{"formula": "Tl2Se", "sg": "P-3m1", "xc": "r2SCAN+rVV10", "CIE 1976 lightness": 72, "CIE a*": 4, "CIELAB b*": -9, "chroma C*": 10}